[DFT-r2SCAN] an N dangling bond (backed by two Si) with added F near the interface of Si3N4 on the polar faces of GaN, 1.8 Å into the amorphous Si3N4 from interface 2, the N face, (000-1), of GaN against Si3N4 (remark: one site in one model; the site was built around H, so may be tight; a lower structure may be missing; a nearby site is lower; a lower state of another sort isn't counted; not checked against measurements): binding energy of F relative to a free F atom (positive if bound), charge state 0 before and after binding = 2.27 eV
[HISS] nitrogen vacancy with an added fluorine atom near the interface of Al₂O₃ deposited on Al₀.₂₅Ga₀.₇₅N(0001), distance from interface 1 1.5 Å, within Al₀.₂₅Ga₀.₇₅N, (0001) Ga-face in contact with Al₂O₃ (remark: one site in one model; the defect moves or rebonds away from this site; not checked against measurements): binding energy of F relative to a free F atom (positive if bound), charge state +2 before and after binding = 4.70 eV, binding energy of F relative to a free F atom (positive if bound), charge state +1 before and after binding = 3.45 eV, F binding energy E_b (free-atom reference, positive if bound, E_F at Al₀.₂₅Ga₀.₇₅N midgap) = 4.46 eV